Simulation summary

HISS run on Zn_Al near the a-Al₂O₃/a-In₃GaZn₂O₈ interface, site in the amorphous Al₂O₃ film, 0.7 Å off interface 2, CN = 5 (O) (remark: one site in one model; the glass itself may hold the carrier; the same calculation in HSE06 missed its lab check) finished: (0/-1) charge transition level above the VBM of amorphous In₃GaZn₂O₈ = 0.40 eV